Calculated properties

[r2SCAN] Y5MgIn6 (space group Immm, orthorhombic): density of electronic states at εF = 0.56 per eV per atom
[r2SCAN] Ag2Au4In3 (space group C2/m): density of electronic states at εF = 0.27 per eV per atom